Calculated properties

Q: What does PBE give for Ag3Cu3Bi2 [Pmm2] (+3% biaxial strain in the (001) plane, other dimensions held)?
A: The mean distance to the nearest neighbour is 2.763 Å, the shortest distance from Ag to its first shell of neighbours is 2.755 Å and the longest distance from Ag to its first shell of neighbours is 3.322 Å.

Task: estimate the PBE result for AlB2-type TaB2 [P6/mmm] (+1.12% shear strain between [11-20] and [1-100]).
Answer: mean distance to the nearest neighbour 2.000 Å, shortest distance from Ta to its first shell of neighbours 2.438 Å and longest distance from Ta to its first shell of neighbours 2.450 Å

Q: What does PBEsol give for YScSi$_2$O$_7$ [C2] (+2% axial strain along [100] at fixed cross-section)?
A: The mean distance to the nearest neighbour is 1.738 Å, the shortest distance from Sc to its first shell of neighbours is 2.114 Å and the longest distance from Sc to its first shell of neighbours is 2.144 Å.

Q: What does r2SCAN give for LaB$_2$ [I4/mmm] (cell parameters taken from LaC$_2$)?
A: The mean distance to the nearest neighbour is 1.854 Å and the mean distance from the B site to its first shell of neighbours is 1.518 Å.

Task: estimate the PBE result for La$_2$CoIn$_5$Ga$_5$ [I$\bar{4}$m2] (+1% (100) biaxial strain, out-of-plane dimension fixed).
Answer: mean distance to the nearest neighbour 2.788 Å, shortest distance from In to its first shell of neighbours 2.815 Å and longest distance from In to its first shell of neighbours 3.228 Å

Task: estimate the PBE result for Cu [Fm-3m].
Answer: mean distance to the nearest neighbour 2.576 Å, lattice constant a 3.642 Å and mean distance from the Cu site to its 12 nearest neighbours 2.576 Å
In experiments on it, a = 3.61 Å (fcc, 298 K).

Task: estimate the PBEsol result for KTaO$_3$ [Pm$\bar{3}$m] (-3% (001) biaxial strain, out-of-plane dimension fixed).
Answer: mean distance to the nearest neighbour 2.105 Å, shortest distance from K to its first shell of neighbours 2.733 Å and longest distance from K to its first shell of neighbours 2.776 Å

Task: estimate the PBEsol result for CuAu-I AlInAs$_2$ (+2.4% (001) biaxial strain, out-of-plane dimension fixed).
Answer: mean distance to the nearest neighbour 2.554 Å, shortest distance from As to its first shell of neighbours 2.520 Å and longest distance from As to its first shell of neighbours 2.657 Å

Task: estimate the r2SCAN result for an ultrathin sheet of GaGe$_2$SbS$_5$ (cell parameters taken from ScGe$_2$SbS$_5$).
Answer: mean distance to the nearest neighbour 2.612 Å, height between the outermost atoms 12.15 Å and mean distance from the Ga site to its 6 nearest neighbours 2.601 Å

Task: estimate the r2SCAN result for Mo3Al5 [P4/mmm] (+4.5% shear strain between [110] and [001]).
Answer: mean distance to the nearest neighbour 2.686 Å, shortest distance from Al to its first shell of neighbours 2.682 Å and longest distance from Al to its first shell of neighbours 2.875 Å

Q: What does PBEsol give for monoclinic WO$_2$ [P2$_1$/c] (cell parameters taken from HfO$_2$)?
A: The mean distance to the nearest neighbour is 2.077 Å and the mean distance from the W site to its 7 nearest neighbours is 2.126 Å.

Task: estimate the PBE+D3(BJ) result for SnSClI [Cm] (cell parameters taken from SnSeClI).
Answer: mean distance to the nearest neighbour 2.598 Å and mean distance from the S site to its first shell of neighbours 2.591 Å

Q: What does PBE give for MgZn$_4$O$_5$ [Cm] (-3.6% (100) biaxial strain, out-of-plane dimension fixed)?
A: The mean distance to the nearest neighbour is 1.946 Å, the shortest distance from Zn to its first shell of neighbours is 1.953 Å and the longest distance from Zn to its first shell of neighbours is 1.963 Å.

Q: What does PBE give for WMoN$_2$ [P$\bar{3}$m1] (cell parameters taken from TaMoN$_2$)?
A: The mean distance to the nearest neighbour is 2.205 Å and the mean distance from the W site to its 6 nearest neighbours is 2.201 Å.

Q: What does rev-vdW-DF2 give for Sn$_2$SSe [Amm2] (cell parameters taken from Pb$_2$SSe)?
A: The mean distance to the nearest neighbour is 2.659 Å and the mean distance from the Sn site to its 5 nearest neighbours is 2.969 Å.

Task: estimate the PBE result for ScAs [Fm$\bar{3}$m] (cell parameters taken from ScS).
Answer: mean distance to the nearest neighbour 2.611 Å and mean distance from the As site to its 6 nearest neighbours 2.611 Å

Task: estimate the LDA result for PbGe3 [P3m1] (on the lattice of SnGe3).
Answer: mean distance to the nearest neighbour 2.489 Å and mean distance from the Pb site to its 4 nearest neighbours 2.608 Å

Task: estimate the PBE result for an ultrathin sheet of Sn$_2$GeS$_6$.
Answer: mean distance to the nearest neighbour 2.483 Å, height between the outermost atoms 2.899 Å, lattice constant a 6.258 Å and mean distance from the S site to its 3 nearest neighbours 2.542 Å

Task: estimate the r2SCAN result for an ultrathin sheet of Sn$_2$HfTe$_4$Se$_2$ (cell parameters taken from Sn$_2$GeTe$_4$Se$_2$).
Answer: mean distance to the nearest neighbour 2.786 Å, height between the outermost atoms 3.714 Å and mean distance from the Hf site to its 6 nearest neighbours 2.808 Å

Q: What does PBE give for a sheet of Bi2Te2Se (+3% biaxial strain in its plane)?
A: The mean distance to the nearest neighbour is 3.073 Å, the height between the outermost atoms is 7.199 Å, the shortest distance from Bi to its first shell of neighbours is 2.936 Å and the longest distance from Bi to its first shell of neighbours is 3.305 Å.

Q: What does PBEsol give for Ti$_3$SiGe$_4$ [P$\bar{4}$3m] (cell parameters taken from Sn$_3$SiGe$_4$)?
A: The mean distance to the nearest neighbour is 2.548 Å and the mean distance from the Ti site to its 4 nearest neighbours is 2.611 Å.

Task: estimate the PBEsol result for ZrSiC2 [P3m1] (on the lattice of NbSiC2).
Answer: mean distance to the nearest neighbour 1.938 Å and mean distance from the Zr site to its 4 nearest neighbours 2.088 Å

Task: estimate the PBEsol result for Cs$_4$H$_4$Se$_3$SO$_{16}$ [P1] ([100]–[010] shear strain: +4.5%).
Answer: mean distance to the nearest neighbour 1.619 Å, shortest distance from S to its first shell of neighbours 1.449 Å and longest distance from S to its first shell of neighbours 1.580 Å

Q: What does PBE give for Sb$_2$NAs [P$\bar{4}$m2] (cell parameters taken from In$_2$NAs)?
A: The mean distance to the nearest neighbour is 2.326 Å and the mean distance from the Sb site to its 2 nearest neighbours is 2.191 Å.